Simulation summary

PBEsol predicts that zinc germanium nitride [R-3m, no. 166] ((0001) biaxial strain, ε = +0.5%) has a shear modulus (VRH average) of 97.82 GPa, a Young's modulus (Voigt–Reuss–Hill average) of 253.8 GPa, an elastic constant C11 of 428.0 GPa, an elastic constant C12 of 121.6 GPa and an elastic constant C13 of 91.85 GPa. Measurements on Pt (Fm-3m) at ambient pressure find a shear modulus of 61 GPa (polycrystal, 291 K, pure, cast), a Young's modulus of 171 GPa (298 K, commercially pure) and a Poisson's ratio of 0.377. Measurements on Pt (cubic, Fm-3m) at ambient pressure find a C12 of 251 GPa (single crystal, 298 K). Measurements on Pt (fcc, Fm-3m) at ambient pressure find a C11 of 347 GPa and a C44 of 76.5 GPa. PET-OMAD-S (machine-learned potential) gives platinum [Fm-3m, no. 225] (under 2.5 GPa) a shear modulus (VRH average) of 43.00 GPa, a Young's modulus (Voigt–Reuss–Hill average) of 122.7 GPa, an elastic constant C11 of 313.6 GPa, an elastic constant C12 of 261.2 GPa, an elastic constant C44 of 59.95 GPa and a Hill-averaged Poisson ratio of 0.427. PET-OMAD-S (machine-learned potential) predicts that beta-strontium disilicide [I4₁/amd, no. 141] has a shear modulus (VRH average) of 37.87 GPa, a Young's modulus (Voigt–Reuss–Hill average) of 92.39 GPa, an elastic constant C11 of 84.50 GPa, an elastic constant C12 of 32.37 GPa, an elastic constant C13 of 29.79 GPa and an elastic constant C33 of 157.2 GPa. PBEsol gives Sc2AlN3 [I4/mmm] a shear modulus (VRH average) of 166.9 GPa, a Young's modulus (Voigt–Reuss–Hill average) of 398.8 GPa, an elastic constant C11 of 448.4 GPa, an elastic constant C12 of 67.86 GPa and an elastic constant C13 of 130.0 GPa. PET-OMAD-S (machine-learned potential) predicts that ordered ZnS₀.₅Te₀.₅ [P3m1, no. 156] has a shear modulus (VRH average) of 26.09 GPa, a Young's modulus (Voigt–Reuss–Hill average) of 68.18 GPa, an elastic constant C11 of 98.02 GPa, an elastic constant C12 of 43.60 GPa, an elastic constant C13 of 32.02 GPa and an elastic constant C33 of 118.7 GPa. r2SCAN gives copper aluminium diselenide [R-3m, no. 166] a shear modulus (VRH average) of 19.44 GPa, a Young's modulus (Voigt–Reuss–Hill average) of 53.17 GPa, an elastic constant C11 of 98.51 GPa, an elastic constant C12 of 29.10 GPa and an elastic constant C13 of 36.22 GPa. PBEsol predicts that bismuth oxysulfide [P-3m1, no. 164] has a shear modulus (VRH average) of 44.07 GPa, a Young's modulus (Voigt–Reuss–Hill average) of 116.2 GPa, an elastic constant C11 of 153.5 GPa, an elastic constant C12 of 81.24 GPa and an elastic constant C13 of 83.03 GPa. PET-MAD-S 1.6 (machine-learned potential) predicts that Al₂MgSe₄ [Fd-3m, no. 227] has a shear modulus (VRH average) of 31.55 GPa, a Young's modulus (Voigt–Reuss–Hill average) of 82.32 GPa, an elastic constant C11 of 91.95 GPa, an elastic constant C12 of 59.41 GPa, an elastic constant C44 of 49.04 GPa and a Hill-averaged Poisson ratio of 0.305.